Task: estimate the PBEsol result for the band of the antisymmetric Hf-Cl stretch of Cl bonded to Hf (one mode per cell) at the reacting site after the step Zr-O-H* + HfCl4 → Zr-O-HfCl3* + HCl (earlier: ZrCl4 binds at O-H and loses Cl as HCl, then H2O replaces the grafted group's Cl with OH, releasing HCl (three times)) on (101) surface of α-cristobalite SiO2 with 4.9 Q³ silanols/nm² (cell covering 1.6 square nanometres) (remark: such values missed their lab check in r2SCAN+rVV10; the product may have lower forms; less sure, as it couples to atoms that were held).
Answer: harmonic normal-mode frequency 304 cm⁻¹